Computed values

V_O–F complex near the a-HfO2/a-InGa3Zn2O8 interface, 2.5 Å from interface 1 on the amorphous InGa3Zn2O8 side by DFT-HSE06 (remark: one site in one model; includes a wider rearrangement of the stack; a lower structure may be missing; not checked against measurements) -> binding energy versus interstitial F 5.4 Å into amorphous InGa3Zn2O8, positive if bound, p-type limit with E_F at the a-InGa3Zn2O8 VBM 1.70 eV, binding energy (positive if bound) relative to interstitial F 5.4 Å into the amorphous InGa3Zn2O8, Fermi level at mid-gap of amorphous InGa3Zn2O8 1.70 eV